Computed values

Compound; Space group; Case; Theory; Remark; Result; expt.
ordered W0.75Mo0.25S1.75Se0.25; P3m1; -; rev-vdW-DF2; doubtful: it includes the strain energy of another functional's geometry; ΔEf -0.93 eV atom⁻¹; -
Bi2Te; P-3m1; -; r²SCAN; doubtful: so small a gap may close between the k-points; calculated bandgap energy 0.02 eV; -
FePtPd3Ni3; P-4m2; +1.5% [001]/[100] shear strain; SevenNet-0 (machine-learned potential); -; "strain energy per atom 0.645 meV per atom; shearing stress (τ) 1.026 GPa"; -
K2PtH6; Fm-3m; -; GGA-PBE; -; "volumetric mass density 3.348 g/cm3; mean nearest-neighbor separation 1.936 Å; cell parameter a 8.214 Å; average distance from the H site to its first coordination shell 1.652 Å"; -
ordered Na0.5Li0.5TaO3; Fm-3m; at a pressure of 2.5 GPa; GGA-PBEsol; -; calculated direct band gap 2.286 eV; -
cubic cesium lead bromide; -; +1% strain applied along the [110] axis; GGA-PBEsol; -; "strain energy per atom 0.159 meV per atom; uniaxial stress σ (positive in tension) 0.137 GPa"; -
ordered BaZr0.5Ti0.5O3; P4/mmm; -1.5% strain applied along the [001] axis; GGA-PBEsol; -; "cell parameter a 4.109 Å; unit-cell edge length c 7.998 Å; volumetric mass density 6.268 g/cm3; mean nearest-neighbor separation 2.161 Å; shortest bond length from O to its first coordination sphere 1.907 Å; largest O–ligand distance in the first coordination shell 2.092 Å"; -
ordered Y3In0.5Al0.5N4; C2/m; +1.5% strain applied along the [100] axis; GGA-PBE; -; calculated bandgap energy 0.74 eV; -
Zr10AlPb6Sn; P-31m; +0.75% uniaxial strain along [11-20]; r²SCAN; -; volume per atom 22.8 Å3/atom; -
Ti2CN; Pmmm; Pmmm site ordering; GGA-PBEsol; -; volume per atom 9.6 Å3/atom; -
Ge2Sc2S5; -; nanosheet; GGA-PBEsol; -; calculated bandgap energy 0.84 eV; -
Cu2SnP2Cl2; Fmm2; -; LDA; -; D(E) averaged from about 0.2 eV below to about 0.2 eV above EF 0.330 states/eV per atom; -
YInF6; P4/mmm; biaxially strained by +1.5% in the (110) plane; r²SCAN; -; volume per atom 19.5 Å3/atom; -
carbon dioxide; C2; -4.5% equibiaxial strain in (001), other strain components zero; HSE06@PBE; -; calculated direct band gap 10.36 eV; -
ScGaO3; C2/m; biaxially strained by -2.4% in the (010) plane; GGA-PBE; -; calculated bandgap energy 3.30 eV; -
iron; Fm-3m; -; GGA-PBEsol; doubtful; "D(E) averaged from about 0.2 eV below to about 0.2 eV above EF 1.591 states/eV per atom; average electron speed at the Fermi level 3.807 10⁵ m/s; VRH shear modulus G 191.9 GPa; Hill Young's modulus EH 479.2 GPa; elastic constant C11 471.2 GPa; elastic constant C12 240.2 GPa"; Fe (bcc, Im-3m): shear modulus 81.6 GPa, Young's modulus 211.4 GPa